Computed values

At the DFT (PBEsol) level, a Ga substitutional on Si (next to 2 As and 2 P) in ordered BeSiAs1.5P0.5 in Pm (sublattice concentration 1/8) shows a substitution energy of -0.37 eV. According to DFT (PBEsol), Cl substituting for O (site 2 of 3) in TaNb3O8 in Cmmm (1 in 16) (remark: doubtful: it includes the strain energy of another functional's geometry) has a substitution energy of 2.65 eV. At the DFT (r2SCAN) level, a (11-20) slab of ScP (scandium phosphide) in P6_3/mmc (5.5 Å slab) shows an electron affinity of 4.16 eV. According to DFT (PBE), NbHfO4 in I4_1/a has a volume of 11.3 Å³/atom. According to DFT (PBEsol), a (100) slab of ferroelectric orthorhombic hafnium oxide (10.5 Å slab) has a surface energy of 2.86 J/m2. According to DFT (PBE), a La substitutional on Zr (site 1 of 2) in TiZr2GeO8 in Pmmm (25% La-doped) has a lattice constant a of 3.184 Å, a lattice constant b of 6.705 Å, a lattice constant c of 6.911 Å, a mean distance from the doped site to its 6 nearest neighbours of 2.329 Å and a change in volume per atom of 5.261 %. At the HSE03 level, a neutral As-site vacancy (site 2 of 3) in ordered InP0.4As0.6 in Cm (supercell size: 30 atoms) (remark: doubtful) shows a net spin moment of the cell of 0.971 μB. At the MACE-MPA-0+D3(BJ) (machine-learned potential) level, wurtzite cadmium telluride shows an energy of formation of -0.36 eV/atom. In experiments on CdTe (F-43m), the formation enthalpy is -0.477 eV/atom (298 K). At the DFT (PBE) level, the (111) surface of HfRh3 in Pm-3m (6.8 Å film) shows a mean distance to the nearest neighbour of 2.730 Å, a distance between the film's outermost nuclei of 4.434 Å and a shortest distance between two atoms of 2.717 Å. At the HSE06@PBE level, a neutral Sn-site vacancy in SnSi2O6 in C2 (supercell size: 36 atoms) (remark: doubtful) shows a calculated widest gap near the Fermi level of 2.697 eV. At the DFT (PBEsol) level, hexagonal molybdenum phosphide shows a lattice constant a of 3.206 Å, a lattice constant c of 3.170 Å, a density of 7.471 g/cm³, a mean distance to the nearest neighbour of 2.437 Å and a shortest distance between two atoms of 2.437 Å. In the lab, MoP (P-6m2) shows a = 3.23, c = 3.207 Å (WC type, hexagonal) and a density of 7.34 g/cm³ (hexagonal, 298 K). According to PBE0@PBE, the (010) surface of OsSbSe in P21/c (12.6 Å film) has a calculated band gap of 0.97 eV. At the DFT (PBEsol) level, neutral antisite Ge on the Si sublattice (next to 4 C) in Ge2SiC in P3m1 (pure-element reservoirs, 32-atom supercell) shows a defect formation energy of 0.60 eV. According to DFT-LDA, the (001) surface of WMo2 in I4/mmm (4.7 Å film) has a work function of 4.39 eV. At the PBE+D3(BJ) level, a neutral Se-site vacancy (site 2 of 3) in ordered In0.25Ga0.75Te0.25Se0.75 in P3m1 (32-atom supercell, -2.4% in-plane biaxial strain, (0001)-oriented in the ordered crystal's frame, pure-element reservoirs) shows a defect formation energy of 1.78 eV. At the MACE-MPA-0+D3(BJ) (machine-learned potential) level, a neutral native Al interstitial in Al3Ga3As5Sb in P3m1 (pure-element reservoirs, 36-atom supercell) shows a defect formation energy of 1.68 eV.